Q: What does r2SCAN+rVV10 give for the reaction O-H* + MoCl5 → O-MoCl4* + HCl at a full inhibitor layer of trimethoxy(propyl)silane (bound by Si(nPr)(OMe)3 + H* → SiC5H13O2* + CH4O; 2.8 per nm²), less one molecule per cell, on amorphous SiO2 with 4.1 OH per nm² (1.45 nm² cell) (remark: one patch of a glass that a learned potential made; the slab has a lower form)?
A: The transition-state H–Cl distance (reacting atoms) is 1.36 Å, the transition-state Mo–O distance (reacting atoms) is 1.90 Å, the shortest reacting O–H bond distance in the transition-state structure, of 3 is 0.97 Å, the maximum reacting O-H separation at the transition state among 3 is 1.75 Å and the transition-state Mo–Cl distance (reacting atoms) is 3.41 Å.